According to r²SCAN+rVV10, initially bare (110)-oriented GaAs after a surface uptake of 4.4 × 10¹⁴ HCl/cm² (1.35 nm² cell) has a mean Bader charge (added Cl bonded to 1 Ga) of -0.60 e and a mean Cl-Ga bond length (added Cl bonded to 1 Ga) of 2.171 Å.

At the r²SCAN+rVV10 level, tetragonal SrTiO3(001) with a TiO2 top layer, originally bare, after O-to-Br substitution of 0.8 O per nm² at 2 Br per replaced O (1.21 nm² cell) shows a mean Bader charge (added Br bonded to 1 Ti) of -0.58 e and a mean Br-Ti bond length (added Br bonded to 1 Ti) of 2.412 Å.